Calculated properties

DFT-r2SCAN predicts that an In atom (bonded to 6 O at 2.09 to 2.38 Å) in InGaZnO$_{4}$ in the amorphous state (defect-free, melt-quenched sample 5) (remark: such values missed their lab check, which had only other elements; a learned potential made the glass) has a quadrupole coupling C_Q of ¹¹⁵In of 270 MHz and a field-gradient asymmetry η of 0.57.